DFT results

ZrTi2B6 (P6/mmm, No. 191) was studied in r²SCAN, where its bare Drude plasma energy equals 3.91 eV, its smallest eigenvalue of the unscreened plasma frequency tensor equals 3.77 eV, its lowest plasmon frequency equals 22.03 eV, its solar energy absorption of an opaque layer equals 43 %, its daylight transmittance of a 10 nm film equals 22 % and its width of the photon-energy range with hyperbolic dispersion equals 0.00 eV.
La2AgGa3Al4 (P-4m2, No. 115) was studied in r²SCAN, where its bare Drude plasma energy equals 2.70 eV, its smallest eigenvalue of the unscreened plasma frequency tensor equals 1.81 eV, its lowest plasmon frequency equals 13.30 eV, its plasmonic FOM (−Re ε/Im ε) at 633 nm equals 0.06, its solar energy absorption of an opaque layer equals 38 % and its daylight transmittance of a 10 nm film equals 17 %.
Fr2CrBr4 (I4/mmm, No. 139) was studied in r2SCAN+U+rVV10, where its bare Drude plasma energy equals 1.43 eV, its smallest eigenvalue of the unscreened plasma frequency tensor equals 0.14 eV, its lowest plasmon frequency equals 1.25 eV, its interband transition threshold equals 0.54 eV, its width of the transparent window on the high-energy side of the plasmon equals 0.00 eV and its solar energy absorption of an opaque layer equals 89 %.
Sr2LaAg2 (P4/mbm, No. 127) was studied in r²SCAN, where its bare Drude plasma energy equals 2.55 eV, its smallest eigenvalue of the unscreened plasma frequency tensor equals 2.36 eV, its lowest plasmon frequency equals 4.22 eV, its width of the transparent window on the high-energy side of the plasmon equals 0.00 eV, its plasmonic FOM (−Re ε/Im ε) at 633 nm equals 0.44 and its solar energy absorption of an opaque layer equals 39 %.
Within r²SCAN, TaMn2Ga5 (I4/mmm, No. 139) is found to have a bare Drude plasma energy of 3.83 eV, a smallest eigenvalue of the unscreened plasma frequency tensor of 3.40 eV, a lowest plasmon frequency of 16.20 eV, a solar energy absorption of an opaque layer of 44 %, a daylight transmittance of a 10 nm film of 19 % and a width of the photon-energy range with hyperbolic dispersion of 0.00 eV.
Sc4Mg (I4/mmm, No. 139) was studied in r²SCAN, where its bare Drude plasma energy equals 2.73 eV, its smallest eigenvalue of the unscreened plasma frequency tensor equals 2.10 eV, its lowest plasmon frequency equals 4.94 eV, its width of the transparent window on the high-energy side of the plasmon equals 0.00 eV, its plasmonic FOM (−Re ε/Im ε) at 633 nm equals 0.22 and its solar energy absorption of an opaque layer equals 44 %.
Within r2SCAN+rVV10, LiY2Te3 (Immm, No. 71) is found to have a bare Drude plasma energy of 3.46 eV, a smallest eigenvalue of the unscreened plasma frequency tensor of 2.80 eV, a lowest plasmon frequency of 1.40 eV, a width of the transparent window on the high-energy side of the plasmon of 0.63 eV, a solar energy absorption of an opaque layer of 67 % and a daylight transmittance of a 10 nm film of 76 %.
TlNiO3 (Pnma, No. 62) was studied in r2SCAN+U, where its bare Drude plasma energy equals 2.18 eV, its solar energy absorption of an opaque layer equals 69 %, its daylight transmittance of a 10 nm film equals 62 % and its mean ε2 over 800–2500 nm (interband only, no Drude term) equals 9.0.
PrNi4Cd (F-43m) was studied in r²SCAN, where its bare Drude plasma energy equals 3.13 eV, its lowest plasmon frequency equals 11.64 eV, its plasmonic FOM (−Re ε/Im ε) at 633 nm equals 0.44, its solar energy absorption of an opaque layer equals 39 %, its daylight transmittance of a 10 nm film equals 27 % and its mean ε2 over 800–2500 nm (interband only, no Drude term) equals 48.
Within r²SCAN, FeB-type NdPt is found to have a bare Drude plasma energy of 3.81 eV, a smallest eigenvalue of the unscreened plasma frequency tensor of 3.08 eV, a lowest plasmon frequency of 11.83 eV, a solar energy absorption of an opaque layer of 46 %, a daylight transmittance of a 10 nm film of 28 % and a width of the photon-energy range with hyperbolic dispersion of 0.00 eV.
Within r²SCAN, Ti4GaC2Bi (P-6m2, No. 187) is found to have a bare Drude plasma energy of 4.01 eV, a smallest eigenvalue of the unscreened plasma frequency tensor of 1.69 eV, a lowest plasmon frequency of 15.54 eV, a plasmonic FOM (−Re ε/Im ε) at 633 nm of 0.07, a solar energy absorption of an opaque layer of 43 % and a daylight transmittance of a 10 nm film of 29 %.
PuS (R-3m, No. 166) was studied in r²SCAN, where its bare Drude plasma energy equals 0.75 eV, its smallest eigenvalue of the unscreened plasma frequency tensor equals 0.41 eV, its lowest plasmon frequency equals 13.47 eV, its plasmonic FOM (−Re ε/Im ε) at 633 nm equals 0.16, its solar energy absorption of an opaque layer equals 50 % and its daylight transmittance of a 10 nm film equals 44 %.
Within r²SCAN, Ba2Pt2Zn (Immm) is found to have a bare Drude plasma energy of 4.14 eV, a smallest eigenvalue of the unscreened plasma frequency tensor of 2.92 eV, a lowest plasmon frequency of 9.65 eV, a solar energy absorption of an opaque layer of 50 %, a daylight transmittance of a 10 nm film of 36 % and a width of the photon-energy range with hyperbolic dispersion of 0.00 eV.
Within r²SCAN, Y6RhPd2 (Immm) is found to have a bare Drude plasma energy of 1.78 eV, a smallest eigenvalue of the unscreened plasma frequency tensor of 1.58 eV, a lowest plasmon frequency of 11.13 eV, a plasmonic FOM (−Re ε/Im ε) at 633 nm of 0.08, a solar energy absorption of an opaque layer of 44 % and a daylight transmittance of a 10 nm film of 25 %.
MoBi2S (C2/m) was studied in r2SCAN+rVV10, where its bare Drude plasma energy equals 3.50 eV, its smallest eigenvalue of the unscreened plasma frequency tensor equals 0.91 eV, its lowest plasmon frequency equals 18.19 eV, its solar energy absorption of an opaque layer equals 45 %, its daylight transmittance of a 10 nm film equals 19 % and its width of the photon-energy range with hyperbolic dispersion equals 0.19 eV.
CoPd2Ag (R-3m, No. 166) was studied in r²SCAN, where its bare Drude plasma energy equals 6.44 eV, its smallest eigenvalue of the unscreened plasma frequency tensor equals 5.77 eV, its plasmonic FOM (−Re ε/Im ε) at 633 nm equals 0.41, its solar energy absorption of an opaque layer equals 32 %, its daylight transmittance of a 10 nm film equals 24 % and its width of the photon-energy range with hyperbolic dispersion equals 0.00 eV.